Simulation summary

amorphous Ga-Zn oxide (Ga:Zn = 2:1), defect-free, quenched sample 8 / r²SCAN ΔSCF (remark: such values missed their lab check; a learned potential made the glass) / change in the mean binding-energy difference O 1s less Ga 2p (relative to crystalline β-Ga2O3): -0.06 eV / change in the mean binding-energy difference O 1s less Zn 2p (relative to crystalline ZnO): -0.04 eV